Computed values

| Formula | Symmetry | Theory | Spectral reflectance R(λ) at 450 nm [%] | Spectral reflectance R(λ) at 550 nm [%] | Spectral reflectance R(λ) at 633 nm [%] | Spectral reflectance R(λ) at 650 nm [%] |
|---|---|---|---|---|---|---|
| Pd7InSn2 | I4/mmm | r2SCAN | 56 | 61 | 64 | 64 |
| Ni3Zn2As (nickel zinc arsenide) | #166 | r2SCAN | 48 | 54 | 58 | 59 |
| MgCu2In2 | Pmmn | r2SCAN | 68 | 60 | 60 | 61 |
| intermetallic La3ZnSn | #12 | r2SCAN | 56 | 58 | 57 | 58 |
| BiY6Sb3Se2 | #12 | r²SCAN+rVV10 | 35 | 35 | 31 | 31 |
| intermetallic MgAg | #62 | r2SCAN | 72 | 67 | 80 | 82 |
| intermetallic CaTaIr2Al | #119 | r2SCAN | 48 | 44 | 44 | 43 |
| Ca2PdPt3Sb4 (calcium palladium platinum antimonide) | #115 | r2SCAN | 37 | 42 | 56 | 58 |
| ε-HfH2 | I4/mmm | r2SCAN | 46 | 49 | 51 | 52 |
| NaZn4Sb3 (sodium zinc antimonide) | #194 | r2SCAN | 49 | 44 | 40 | 40 |
| Zr4RhBi2 | I4/mcm | r2SCAN | 43 | 46 | 50 | 50 |
| NbSe3 (niobium selenide) | #11 | r²SCAN+rVV10 | 44 | 40 | 39 | 40 |
| Li2Pr2Ge3 (lithium praseodymium germanide) | #63 | r2SCAN | 46 | 49 | 48 | 47 |
| Y3TaN4 (yttrium tantalum nitride) | #65 | r2SCAN | 13 | 28 | 68 | 71 |
| intermetallic AcURu2 | #166 | r2SCAN | 52 | 55 | 58 | 58 |
| Sr3Ag2 | P4/mbm | r2SCAN | 61 | 62 | 65 | 68 |
| Y3CuS2 (yttrium copper sulfide) | #71 | r2SCAN | 33 | 40 | 42 | 42 |
| Pd7MgAs2Te2 | #139 | r2SCAN | 61 | 67 | 68 | 68 |
| AcTl2O (actinium thallium oxide) | #129 | r²SCAN+rVV10 | 51 | 63 | 61 | 60 |
| intermetallic Ag8Ga2Sn | #44 | r2SCAN | 68 | 56 | 67 | 71 |
| La2Ni4AuAs3 (lanthanum nickel gold arsenide) | #115 | r2SCAN | 43 | 46 | 47 | 47 |
| Ca3Ni2Si4 (calcium nickel silicide) | #12 | r2SCAN | 39 | 39 | 43 | 43 |
| VFeCoIr | Pmmm | r2SCAN | 66 | 69 | 65 | 64 |
| TmS | Fm-3m | r2SCAN | 52 | 82 | 89 | 89 |